DFT results

- bare Ta(110), F atom (bonded to 3 Ta of the surface; one of 2 alike) of reacted NF3 (split into N (on Ta) and 3 × F (on Ta)), coverage 0.81 per nm²: r2SCAN ΔSCF on r2SCAN+rVV10 geometries (remark: its lab check passed, but had no case like this; other products may be lower) core-level F 1s binding energy (from the Fermi level, calibrated to one measured line) 685.69 eV